crystal & space group & method & result \\
\hline
MnFe4Ga & P-1 & DFT-r2SCAN & atomic volume 12.5 Å³/atom \\
LaMg5Zn2 & Immm & DFT-r2SCAN & Zn quadrupolar coupling magnitude 5.51 MHz; highest Zn NQR frequency 1.61 MHz \\
SrAg$_3$In$_9$ & C2/m & DFT-r2SCAN & L* 91; CIELAB red-green coordinate a* 0.00; CIELAB b* -1; C*$_{ab}$ 1 \\
K$_5$TeO$_6$ & C2/m & DFT-r2SCAN & electric field gradient V$_{zz}$ at Te -0.59 ×10²¹ V/m²; asymmetry parameter η of the Te EFG tensor 0.50 \\
Y$_3$VO$_5$(OH)$_3$ & P2$_1$/m & r²SCAN+U & average partial charge on yttrium by Bader partitioning 2.27 e; average partial charge on vanadium by Bader partitioning 2.12 e; average partial charge on oxygen by Bader partitioning -1.33 e; average partial charge on hydrogen by Bader partitioning 0.57 e \\
C$_6$H$_6$CeNO$_8$S & P$\bar{1}$ & r²SCAN+rVV10 & shear modulus G 18.8 GPa; modulus of elasticity in tension 49.0 GPa; Poisson's ratio σ 0.30; ρ$_{calc}$ 2.72 g cm⁻³; hydrostatic bulk modulus 37.7 GPa; universal anisotropic index 3.6 \\
Ca2NiPd3Ga4 & P-4m2 & DFT-r2SCAN & N(E$_F$) 0.57 per eV per atom \\
V$_3$O$_5$F & P$\bar{1}$ & r²SCAN+U & hole mass 12° off the bc-plane normal 3.9 m₀; hole eff. mass (12° from [1$\bar{1}$1]) 8.0 m₀; hole effective mass at 29° from the normal to the ac plane 9.4 m₀ \\
monoclinic C4H5DyN2O7S & P21/c & r²SCAN+rVV10 & hole effective mass along b 1.2 m₀; m$_h$* along c 2.5 m₀ \\
CoNi$_2$ & P2$_1$/m & DFT-r2SCAN & E$_{form}$ 0.01 eV per atom \\
Rb$_2$Zn(H$_2$P$_2$O$_7$)$_2$·2H$_2$O & P$\bar{1}$ & DFT-r2SCAN & average partial charge on rubidium by Bader partitioning 0.91 e; average partial charge on zinc by Bader partitioning 1.47 e; average partial charge on hydrogen by Bader partitioning 0.66 e; average partial charge on phosphorus by Bader partitioning 3.87 e; average partial charge on oxygen by Bader partitioning -1.50 e \\
PaSnI6 & C2/m & r²SCAN+rVV10 & E$_{form}$ -0.89 eV per atom \\